Computed values

compound	symmetry	theory	calculated band gap Eg [eV]
Na₄LaNp₃Se₈	R3̄m	HSE06	1.66